Simulation summary

crystal	symmetry	case	functional	result
Cr10BSi6	No. 162	-	DFT-PBE	maximum atom-resolved spin moment 0.700 Bohr magnetons
LaBa2PO6	No. 225	-	DFT-PBEsol	calculated density 6.533 g/cm³; mean nearest-neighbour distance 2.040 Å; a 8.191 Å; average of the 6 shortest interatomic distances from the P site 1.747 Å
NiIr3Si4	No. 146	-	MACE-MPA-0 (machine-learned potential)	Hill-averaged shear modulus GH 82.35 GPa; Young's modulus (Voigt–Reuss–Hill average) 222.6 GPa; elastic tensor component C11 373.1 GPa; elastic tensor component C12 198.1 GPa; elastic tensor component C13 181.1 GPa; elastic tensor component C33 385.9 GPa
ZnCdMg2O4	No. 156	at 6 GPa	PBE+U	V/N 12.7 Å3/atom